DFT results

compound & space group & functional & result \\
\hline
VCl$_{2}$·2H$_{2}$O & Cmcm, orthorhombic & r2SCAN+rVV10 & site magnetic moment (max.) 2.23 μB; magnetization 0.00 T; ferromagnetic stabilization energy relative to the lowest competing magnetic order -96 meV per magnetic atom \\
Sr$_{2}$MnP$_{2}$ & Ibam, orthorhombic & GGA-PBE & mean atomic volume 24.9 Å³ per atom \\